DFT results

Within r²SCAN+U, Na3SmMn3O3(AsO4)3 (No. 176) is found to have an average Bader volume of Na of 9.4 Å3, an average Bader volume of Sm of 15.0 Å3, an average Bader volume of Mn of 7.8 Å3, an average Bader volume of As of 7.6 Å3 and an average Bader volume of O of 15.1 Å3.